[PBE] HfNbO4 (P-4m2), In substituting for Nb, 1 in 4 (remark: doubtful: it includes the strain energy of another functional's geometry): energy of substitution = 0.4 eV
[r2SCAN] SrGaAl2Si (P-3m1), Au replacing Ga, 1/8 substitution: energy of substitution = -0.7 eV